First-principles data

| crystal | symmetry | system | method | remark | result |
|---|---|---|---|---|---|
| tetragonal Li4ZrS4 | No. 121 | - | HSE | - | computed lowest direct bandgap 4.287 eV; median photon energy of the optical transitions 7.028 eV |
| cubic ThRhAs | No. 216 | - | GGA-PBEsol | - | computed lowest direct bandgap 0.714 eV |
| hexagonal WMo2S4Se2 | No. 187 | - | HSE06+D3(BJ) | - | computed lowest direct bandgap 1.105 eV |
| FeNi2Ga | P4/mmm | at 5 GPa | HSE | - | computed E_g 0.00 eV |
| tetragonal ZnMoF6 | No. 123 | P4/mmm order with 67% unlike pairs | PET-OMat-S (machine-learned potential) | - | total energy with respect to the Fm-3m-ordered phase 38.93 meV atom⁻¹ |
| L12 Fe3Ge | - | -1% uniaxial strain along [001] | r²SCAN | doubtful | elastic strain energy 0.168 meV atom⁻¹; tension-positive uniaxial stress -1.126 GPa |
| hexagonal AgCuIn2 | No. 187 | - | PET-OMat-S (machine-learned potential) | - | formation enthalpy 0.07 eV per atom |
| cubic TaMo2 | No. 227 | on the lattice of TaCr2 | PET-OMat-S (machine-learned potential) | - | incompressibility 500 GPa |
| WCrO6 | - | freestanding sheet | LDA+U | - | computed E_g 1.02 eV |
| triclinic C14H14Cl2ZnN2O | No. 2 | on the lattice of C14H14Cl2HgN2O | PBEsol+D3(BJ) | doubtful | m_e* 6.85 m₀ |
| PdAu3In6 | P3m1 | - | MACE-MPA-0 (machine-learned potential) | - | incompressibility 58 GPa |
| trigonal MgCd2O3 | No. 156 | - | r²SCAN | - | cell volume per atom 14.8 Å³/atom |